Calculated properties

- a-InGaZnO4 (cooling rate 3 K/ps), Ga atom (bonded to 4 O; 2.74 Å from the defect) at an O vacancy (charge +2; the missing O was bonded to 3 Ga; nearest metals Ga at 1.6 Å, Ga at 2.1 Å, Ga at 2.7 Å, Ga at 2.7 Å and In at 3.2 Å): r²SCAN (remark: such values missed their lab check; a learned potential made the glass; includes a lasting rearrangement of the glass) quadrupole coupling C_Q of ⁷¹Ga 20.9 MHz, field-gradient asymmetry η 0.67